DFT results

Within r2SCAN+SOC, the (0 1 0) face of monoclinic MgIrP (space group P2₁/c) (10.3 Å thick) is found to have a density of states within about 0.2 eV of the Fermi level of 0.355 states/eV per atom.